r2SCAN gives a regular Si-Si bond with added NH near the interface of SiO2 on Si(001) (0.2 Å from interface 2 on the amorphous SiO2 side) (remark: one site in one model; a lower structure may be missing; not checked against measurements) a passivation reaction energy (negative if exothermic) exchanging atoms with N2 molecules and H2 molecules (Fermi level at mid-gap of Si) of -1.19 eV and a passivation reaction energy (negative if exothermic) from NH3, releasing H2 (Fermi level at mid-gap of Si) of -0.20 eV.

HISS gives an O vacancy plus added NH near the interface between amorphous SiO2 and the amorphous InGaZnO4 beneath it (1.6 Å from interface 1 on the amorphous SiO2 side) (remark: one site in one model; not checked against measurements) a passivation reaction energy (negative if exothermic) exchanging atoms with N2 molecules and H2 molecules (Fermi level at mid-gap of amorphous InGaZnO4) of 0.27 eV and a passivation reaction energy (negative if exothermic) from NH3, releasing H2 (Fermi level at mid-gap of amorphous InGaZnO4) of 1.49 eV.

HISS predicts that a NH2-treated Si dangling bond (N3 back-bonded) near the Si3N4/GaN interface on the polar faces (a-Si3N4/GaN(000-1) N-face, interface 2, 5.1 Å into the a-Si3N4) (remark: one site in one model; the site was built around H, so may be tight; a lower structure may be missing; not checked against measurements) has a passivation reaction energy (negative if exothermic) exchanging atoms with N2 molecules and H2 molecules (Fermi level at mid-gap of GaN) of -3.03 eV and a passivation reaction energy (negative if exothermic) from NH3, releasing 1/2 H2 (Fermi level at mid-gap of GaN) of -1.80 eV.

r2SCAN predicts that a V_O–NH complex near the o-HfO2(100)/a-SiO2 interface (0.3 Å from interface 1, on the orthorhombic HfO2 side) (remark: one site in one model; not checked against measurements) has a passivation reaction energy (negative if exothermic) exchanging atoms with N2 molecules and H2 molecules (Fermi level at mid-gap of orthorhombic HfO2) of -1.92 eV and a passivation reaction energy (negative if exothermic) from NH3, releasing H2 (Fermi level at mid-gap of orthorhombic HfO2) of -0.93 eV.